Within PBEsol, Au4Ag2Cd2Sn in C2/m (remark: doubtful: the cell and its end members may not have kept one structure) is found to have an energy of mixing from Au4Ag2Cd3 and Au4Ag2Sn3 in the C2/m structure of 6.005 meV/atom.